compound  space group  theory  result
AuGeAs  P2_13, #198  r2SCAN+rVV10  density 9.84 g/cm³; cohesive energy 3.66 eV/atom; states at Fermi level 0.18 per eV per atom
NaAl2B4  Immm, #71  PBEsol  density 2.86 g/cm³; states at Fermi level 0.13 per eV per atom